At the PET-OMat-S (machine-learned potential) level, La3CoGa5 (P-62m) shows a ΔE_f of -0.5 eV atom⁻¹. According to DFT (LDA), Rb2ZnSnTe4 (I-42m) (uniaxial strain ∥ [001]: -0.5%) has a calculated E_gap of 0.8 eV. According to HSE06+D3, TiCl2 (Fmm2) (+0.5% (010) biaxial strain) has a calculated lowest direct band-gap energy E_dir of 1.580 eV, an energy relative to the unstrained structure of 0.286 meV atom⁻¹ and an avg. in-plane stress (+ = tension) of 0.892 GPa. According to DFT-PBEsol, La2HfRh4Ge3 (P-4m2) (+2% (100) biaxial strain) has a mean density of states in a window of roughly ±0.2 eV centred on E_F of 0.533 states/eV per atom, an energy relative to the unstrained structure of 7.681 meV atom⁻¹ and an avg. in-plane stress (+ = tension) of 3.271 GPa. According to WC, Fe3Ni (Cmmm) has a mean density of states in a window of roughly ±0.2 eV centred on E_F of 1.075 states/eV per atom, a mean carrier speed at the Fermi energy of 2.820 10⁵ m/s, a spin polarization ratio near the Fermi energy of -17.37 % and a highest spin magnetic moment among all atomic sites of 2.505 Bohr magnetons. At the EAM (force field) level, Fe2Co2Pd5Au3 (Cm) (remark: without LO-TO splitting) shows a highest Γ-point phonon frequency of 222 cm⁻¹. At the HSE12s level, Al2TaC2 (C2/m) (C2/m ordering) (remark: doubtful: it includes the strain energy of another functional's geometry) shows an energy relative to the ordered C2/c structure of 4.351 meV atom⁻¹. According to PET-OMAD-S (machine-learned potential), Au7In2Ga2 (C2/m) has a mean atomic volume of 19 Å³ per atom. According to HISS, YInHf2O7 (Imma) has a mean atomic volume of 13 Å³ per atom. At the PBEsol+DMFT level, SmRh3B (Pm-3m) (remark: 4f levels left out) shows a calculated E_gap of 0.0 eV. At the r²SCAN+D3(BJ) level, SnMo3S2Se6 (P-6m2) shows a ρ_calc of 6.252 g/cm³, a mean distance to the closest neighbouring atom of 2.546 Å, an a of 3.340 Å, a lattice constant c of 25.97 Å and an avg. NN distance at the Sn site (6 neighbors) of 2.705 Å. At the DFT-r2SCAN level, Mn2Ni2Al7 (C2/m) (remark: doubtful: the cells may be in different spin or electronic states, so their differences needn't come from the stated change) shows a mean density of states in a window of roughly ±0.4 eV centred on E_F of 0.379 states/eV per atom. According to PBEsol+DMFT, CsCl-type CoSi (-1.5% (001) biaxial strain) has a maximum long-time d-shell magnetic moment in the paramagnetic phase of 0.254 Bohr magnetons, a maximum equal-time d-shell moment of 1.311 Bohr magnetons and a quasiparticle mass enhancement factor m*/m_b of 1.455. According to DFT-r2SCAN, C4H12Cl2CoN20 (P4nc) (remark: without LO-TO splitting) has a highest Γ-point phonon frequency of 3583 cm⁻¹. At the AM05 level, CsSnH (P2_1/m) (remark: doubtful: it includes the strain energy of another functional's geometry) shows a ΔE_f of -0.2 eV atom⁻¹. At the PET-MAD-S 1.6 (machine-learned potential) level, BaLaS2Cl (P4/nmm) (remark: without LO-TO splitting) shows a highest Γ-point phonon frequency of 361 cm⁻¹. According to MVS, Sr3WO6 (C2/m) (+2% biaxial strain in the (010) plane, other dimensions held) has an electron effective mass m* of 1.01 mₑ. According to HSE12, KNbO3 (Pm-3m) has a calculated lowest direct band-gap energy E_dir of 3.952 eV. At the DFT-PBEsol level, CsCoO2 (Fd-3m) (remark: doubtful) shows a ΔE_f of -1.1 eV atom⁻¹. At the MS-B86bl level, Cd2WNbN4 (P-6m2) shows a mean density of states in a window of roughly ±0.2 eV centred on E_F of 0.351 states/eV per atom. At the DFT-PBEsol level, BaBi (P6_3/mmc) (remark: without LO-TO splitting) shows a highest Γ-point phonon frequency of 95 cm⁻¹. At the SCAN level, ZrVMoN3 (I4mm) (at the lattice parameters of ZrTiMoN3) (remark: doubtful: the cells may be in different spin or electronic states, so their differences needn't come from the stated change) shows a magnetization M of 0.1 μB/atom. At the DFT-HSE06 level, BaCaHf2O6 (Fm-3m) (remark: doubtful) shows a hole effective mass m_h* harmonically averaged over directions of 1.233 mₑ. According to r²SCAN+SOC, SrPdSb (P63/mmc) has a ΔE_f of -1.0 eV atom⁻¹.